Simulation summary

amorphous Ga₂O₃, Ga atom (neighbours O at 1.80, 1.82, 1.83 and 1.87 Å; nearest metal Ga at 2.96 Å; 3.23 Å from the defect) at an O vacancy (charge +1; the missing O was bonded to 3 Ga; nearest metals Ga at 1.5 Å, Ga at 1.8 Å, Ga at 2.3 Å, Ga at 3.2 Å and Ga at 3.3 Å) / HSE06 on r²SCAN geometries (remark: not checked against measurements; a learned potential made the glass; this method's Ga and In couplings were 30 to 70% too small in two measured radicals; the isotropic part lacks core polarization; this form is never the stable one in HSE06) / ⁶⁹Ga isotropic HFC constant -36.0 MHz / principal hyperfine parameter A_ii(⁶⁹Ga), smallest by absolute value -34.8 MHz / principal ⁶⁹Ga hyperfine coupling constant of intermediate magnitude -36.1 MHz / ⁶⁹Ga HFC tensor principal value of greatest magnitude -37.0 MHz
underdense amorphous InGaZnO₄ of density 4.75 g/cm³, Ga atom (neighbours O at 1.83, 1.85 and 1.89 Å; nearest metal Ga at 2.90 Å; 1.66 Å from the defect) with the most spin in its sphere at an O vacancy (charge +1; the missing O was bonded to 2 Ga and 1 Zn; nearest metals Ga at 1.7 Å, Ga at 1.9 Å, Zn at 2.3 Å, Ga at 3.6 Å and In at 3.8 Å) / LAK on r²SCAN geometries (remark: not checked against measurements; a learned potential made the glass; the isotropic part lacks core polarization; this form is never the stable one in HSE06) / ⁶⁹Ga isotropic HFC constant 1016 MHz / principal hyperfine parameter A_ii(⁶⁹Ga), smallest by absolute value 963 MHz / principal ⁶⁹Ga hyperfine coupling constant of intermediate magnitude 965 MHz / ⁶⁹Ga HFC tensor principal value of greatest magnitude 1121 MHz